{"formula": "BaAu2GeSe2S2", "sg": "#5", "case": "T/K = 300", "xc": "r2SCAN+rVV10", "median speed (heat carriers along the worst direction) [km/s]": 0.82, "median lifetime (heat carriers along the worst direction) [ps]": 14}
{"formula": "SnGe3Te4", "sg": "#31", "xc": "r2SCAN+rVV10", "remark": "has imaginary modes; without LO-TO splitting", "top optical phonon [cm-1]": 139}
{"formula": "La2FeSbO7", "sg": "#74", "xc": "r2SCAN+U", "remark": "without LO-TO splitting", "top optical phonon [cm-1]": 712}
{"formula": "Ca2Ga2Se2S3", "sg": "#164", "case": "T/K = 300", "xc": "r2SCAN+rVV10", "median speed (heat carriers along the best direction) [km/s]": 2.0, "median lifetime (heat carriers along the best direction) [ps]": 20}
{"formula": "Tl2MoO4", "sg": "#5", "xc": "HSE06", "electronic permittivity": 4.07, "refractive index": 2.02, "birefringence": 0.062, "reflectance below the gap": 0.114, "electronic polarisability [Å³ per formula unit]": 16.5}
{"formula": "Rb2AgTaS4", "sg": "Fddd", "case": "electrons", "xc": "HSE06 + SOC", "highest power factor over relaxation time (300 K) [×10¹⁰ W/(m K² s)]": 13, "highest power factor over relaxation time (600 K) [×10¹⁰ W/(m K² s)]": 14, "highest power factor over relaxation time (900 K) [×10¹⁰ W/(m K² s)]": 14}
{"formula": "ZnInAlTe3Se", "sg": "#1", "case": "holes in the valence band", "xc": "r2SCAN + SOC", "Seebeck coefficient at 600 K (doping 1e+18 per cm³) [μV/K]": 549, "Seebeck coefficient at 600 K (doping 1e+19 per cm³) [μV/K]": 356, "Seebeck coefficient at 600 K (doping 1e+20 per cm³) [μV/K]": 195, "Seebeck coefficient at 600 K (doping 1e+21 per cm³) [μV/K]": 97}
{"formula": "Ba2YInTe5", "sg": "#36", "case": "holes in the valence band", "xc": "r2SCAN + SOC", "remark": "The undoped crystal's own electrons and holes change the coefficient by 10 μV/K or more up to 10¹⁸ per cm³ at 900 K, and the second set's often at heavier doping and lower temperature too. Those values hang on the gap, and on giving electrons and holes the same relaxation time. r2SCAN usually makes a gap too narrow. HSE06 gives these bands a gap of 1.14 eV", "Seebeck coefficient at 600 K (doping 1e+18 per cm³) [μV/K]": 562, "Seebeck coefficient at 600 K (doping 1e+19 per cm³) [μV/K]": 366, "Seebeck coefficient at 600 K (doping 1e+20 per cm³) [μV/K]": 187, "Seebeck coefficient at 600 K (doping 1e+21 per cm³) [μV/K]": 50}